tetragonal Cs2Sr2PBi (P4mm, No. 99)
functional: DFT-PBEsol
average volume per atom: 43 Å³/atom

trigonal Ta3W2Ru intermetallic (P3m1, No. 156)
functional: DFT-HSE06
calculated bandgap: 0.0 eV

La2InAl (P4/mmm)
functional: PET-MAD-S 1.6 (machine-learned potential)
remark: doubtful: it relaxed to a cell whose proportions differ from the given one's by over 8%
E_f: -0.5 eV per atom

cubic hafnium rhodium boride (HfRh3B) (Pm-3m, No. 221)
functional: N12-SX
average volume per atom: 14 Å³/atom

trigonal Ba3HfTiSnO9 (P3m1, No. 156)
functional: DFT-r2SCAN
average volume per atom: 14 Å³/atom

triclinic FeN4 (iron tetranitride) (P-1, No. 2)
functional: DFT-r2SCAN
maximum local spin moment: 0.004 Bohr magnetons

MgCN2 (Pnma), at 1.5 GPa
functional: optB86b-vdW
calculated minimum direct energy gap: 4.384 eV

orthorhombic Ga5AlP4Sb2 (Pmm2, No. 25)
functional: SCAN+rVV10
E_f: -0.3 eV per atom